an O vacancy in amorphous In-Ga-Zn oxide (In:Ga:Zn = 1:3:6), 154-atom sample no. 5 by HSE06 (relaxed in HSE06) + transition-state theory with r2SCAN prefactors (remark: a learned potential made the glass; not checked against measurements) => log10 defect diffusivity (cm²/s), 100 °C, EF at conduction band minimum, trapping at q = 0 -24.1, log10 defect diffusivity (cm²/s), 200 °C, EF at conduction band minimum, trapping at q = 0 -19.3, log10 defect diffusivity (cm²/s), 300 °C, EF at conduction band minimum, trapping at q = 0 -16.1, log10 defect diffusivity (cm²/s), 400 °C, EF at conduction band minimum, trapping at q = 0 -13.9
adsorbed CH₄ on alpha-cristobalite SiO₂(101), 4.9 single SiOH/nm², coverage 0.61 per nm², intact by HSE06-D3//r2SCAN+rVV10 (remark: the same calculation in r2SCAN+rVV10 missed its lab check) => adsorption energy, defined as E(adsorbate/surface) − E(surface) − E(free adsorbate) -0.18 eV
a-InGaZnO₄ model prepared by cooling at 270 K/ps, Ga atom (bonded to 4 O at 1.82 to 1.91 Å), defect-free, quenched sample 8 by HSE06 on r2SCAN geometries (remark: such values missed their lab check; a learned potential made the glass) => ⁷¹Ga quadrupole coupling constant (C_Q) -21.0 MHz
the gas-phase reaction Ta(iBu)F4 → TaHF4 + Me2C=CH2 by transition-state theory on ωB97M(2)//PBE0-D3(BJ) (remark: not checked against measurements; the saddle lies below the separated products) => common logarithm of the unimolecular rate coefficient in the high-pressure limit (s⁻¹), 200 °C -0.3, common logarithm of the unimolecular rate coefficient in the high-pressure limit (s⁻¹), 300 °C 2.0, common logarithm of the unimolecular rate coefficient in the high-pressure limit (s⁻¹), 400 °C 3.6
reaction Ni(tmeda)Cl* → NiCl* + tmeda* on Ni-terminated δ-Ni2Si(100) (axes b < a < c), tmeda: tetramethylethylenediamine by optB88-vdW//rev-vdW-DF2 (remark: the same calculation in rev-vdW-DF2 missed its lab check; the barrier may be far too high, as the path may not begin at the reactant's lowest pose) => forward activation barrier from the adsorbed reactant 0.45 eV
4H-silicon carbide (P6₃mc), (P_C–O_C) defect complex, 4H polytype, charge +1, on the C site with 4 Si at 1.89 Å, atom: O with 2 Si at 1.68 to 1.69 Å, part of the defect by HSE06 ΔSCF on r2SCAN geometries (remark: such values missed their lab check) => O 1s core-level shift with respect to O_C in the +2 charge state -2.31 eV
clean TiN(100), C atom (bonded to 3 H and C) of intact adsorbed SiMe3(OEt), coverage 0.86 per nm² by PBEsol ΔSCF on r2SCAN+rVV10 geometries (remark: its lab check passed, but had no case like this; the hole is probably overscreened in this small cell) => BE(C 1s) relative to the Fermi edge with single-line experimental calibration 286.26 eV
amorphous indium zinc oxide (1:5 In:Zn) with one O replaced by N, at an O site originally bonded to Zn at 1.93 Å, Zn at 1.99 Å, Zn at 2.04 Å, Zn at 2.07 Å, Fermi level at the conduction band minimum, against ½N2 and ½O2 by HISS (remark: a learned potential made the glass; not checked against measurements, and a related check on crystals missed; one site in one model) => defect formation energy, q = +1 5.43 eV, defect formation energy, q = -1 4.34 eV
In-Zn-O in the amorphous phase (In:Zn at. ratio 1:3), O atom (bonded to 1 In and 3 Zn; 3.05 Å from the defect) at an O vacancy (charge +2; the missing O was bonded to 1 In and 3 Zn; nearest metals Zn at 1.9 Å, In at 2.6 Å, Zn at 2.7 Å, Zn at 2.7 Å and Zn at 3.1 Å) by r²SCAN (remark: such values missed their lab check; a learned potential made the glass) => oxygen-17 quadrupolar coupling C_Q -2.14 MHz, asymmetry ηQ of the quadrupole coupling tensor 0.57
gas-phase complex formed between HfCl₄ and Si(OH)₂(OSiH₃)₂ before they react to yield Hf(OSi(OH)(OSiH₃)₂)Cl₃ and HCl, singlet; second reactant: a molecular model of a geminal silanol; surface modeled: silica by PW6B95-D3(BJ)//ωB97X-D3(BJ) (remark: not checked against measurements) => 298 K enthalpy referenced to the isolated reactants -89.4 kJ/mol
the Σ3 (111)[1-10] symmetric tilt grain boundary in bcc W, pulled along its normal at 0 K with the lateral lattice held, 30-site bicrystal 4.5 Å across at its narrowest with boundaries 14 Å apart, 450 eV cutoff by RPBE (remark: not checked against measurements; usually a few % past an instability) => ideal tensile strength σ_max (peak normal stress) 41.9 GPa
alpha-gallium(III) nitride, (Hᵢ–As_N) defect complex, charge -1, Cs symmetry, local vibrational mode: the highest of 3, mainly a stretch of Ga-H by HSE06 at r2SCAN's lattice => ν_harm 1863 1/cm
neutral loss of NH₂ on electron ionization of gaseous HfCl(NH₂)₃ (products: HfCl(NH₂)₂⁺ + NH₂ + 2 e⁻) by r2SCAN-D4//ωB97X-D3(BJ) (remark: not checked against measurements) => thermochemical reaction threshold ΔE(0 K) 10.89 eV
the gas-phase ion-pair formation e⁻ + SiH2(NSi2H6) → SiH2⁻ + NSi2H6⁺ (rearranged) + e⁻ by PBE0-D3(BJ)//ωB97X-D3(BJ) (remark: not checked against measurements) => thermochemical reaction threshold ΔE(0 K) 8.43 eV
amorphous Al2O3 with 7.2 OH per nm², reaction O-H* + MoO2Cl2 → O-MoO2Cl* + HCl at a full inhibitor layer of hexanethiol (bound by HexSH + OH* → C6H13S* + H2O; 4.5 per nm²), less one molecule per cell,, 1.11 nm² cell, gas at 10 Pa by transition-state theory on HSE06-D3(BJ)//r2SCAN+rVV10 (remark: not checked against measurements; from a constrained structure, not a true saddle; one patch of a glass that a learned potential made; the slab has a lower form; with estimated vibrations) => log10 of the first-order rate constant for reaction of the adsorbed species, in s⁻¹, at 400 °C 5.2
the gas-phase reaction MoO2Cl2(SMe2) → MoO2Cl2 + Me2S by PBE0-D3(BJ) (remark: this method missed its lab check) => DH_298 (bond dissociation enthalpy) 59.8 kJ/mol, ΔS_rxn at 298 K and 1 bar 162 J/(mol K)
C₂H₂ adsorbed on the Co(0001) surface by rev-vdW-DF2 (remark: this method missed its lab check) => energy of adsorption (negative = exothermic) -2.94 eV, energy of formation from CH₄(g) and H₂(g) 1.56 eV
MoCp(CO)2(NO) adsorbed on Mo(110) precovered with 4.6 H per nm², 1.75 nm² cell by rev-vdW-DF2 => q_ads (Bader) -2.82 e, ΔWF on adsorption -0.54 eV, highest harmonic wavenumber of the adsorbate 3159 1/cm
an extra Na atom in amorphous W2N, relaxed from the largest voids, mean over sites by r²SCAN (remark: a learned potential made the glass) => Bader effective charge of Na at the easiest hop's saddle, positive for electron loss 0.80 e, VB(Na) at the TS of the lowest-Ea hop 6.4 Å³, magnetic moment of Na at the saddle point of the jump with the lowest migration barrier 0.0 μ_B, d_min(Na–X), X = any atom, at the lowest-energy-barrier saddle point 2.10 Å
β-phase Si₃N₄ (0001) surface functionalized with fluorine at 6.0 atoms/nm² and NH at 6.0 groups/nm², etch step (*N)2(*NH)SiF + CH3F(g) → (*N)2SiF2 + *NH(CH3) (CH3F breaking the Si-N back bond (to *NH)), 1.50 nm² cell by r2SCAN+rVV10 => change in the slab's outward dipole per simulation cell from the unreacted surface to the products before desorption 0.05 e Å
MoOF₄ + CH₃OH → Mo(CH₃O)(OH)F₄ addition transition state in the gas phase, singlet path by ωB97X-V => magnitude of the imaginary wavenumber 1383 1/cm, Hirshfeld charge of the first reactant fragment -0.09 e
amorphous In-Ga-Zn-O (In:Ga:Zn = 4:2:3), O atom (bonded to 4 In; 3.00 Å from the defect) at interstitial H (charge +1; as a hydroxyl; nearest metals In at 2.7 Å, Ga at 2.7 Å, In at 2.8 Å, In at 2.8 Å and Ga at 3.2 Å) by LAK on r2SCAN geometries (remark: such values missed their lab check; a learned potential made the glass) => oxygen-17 quadrupolar coupling C_Q 1.78 MHz
neutral loss of OH on electron ionization of gaseous TiF₂(OH) (products: TiF₂⁺ + OH + 2 e⁻) by CCSD(T)//ωB97X-D3(BJ) (remark: not checked against measurements) => thermochemical reaction threshold ΔE(0 K) 13.23 eV
gas-phase reaction SbH2F → SbH + HF by transition-state theory on PBE0-D3(BJ) (remark: not checked against measurements; the products need a change of spin) => common logarithm of the unimolecular rate coefficient in the high-pressure limit (s⁻¹), 200 °C -10.6, common logarithm of the unimolecular rate coefficient in the high-pressure limit (s⁻¹), 300 °C -6.4, common logarithm of the unimolecular rate coefficient in the high-pressure limit (s⁻¹), 400 °C -3.4